| Formula | Symmetry | Functional | Density of states within about 0.2 eV of the Fermi energy [states/eV per atom] | G_H [GPa] | Isotropic Young's modulus in the Voigt–Reuss–Hill (VRH) scheme [GPa] | Elastic stiffness coefficient c11 [GPa] | Elastic stiffness coefficient c12 [GPa] | Elastic stiffness coefficient c13 [GPa] |
|---|---|---|---|---|---|---|---|---|
| hexagonal Cu5Ca | P6/mmm, hexagonal | PBE | 0.427 | 40.93 | 106.8 | 132.7 | 62.88 | 66.09 |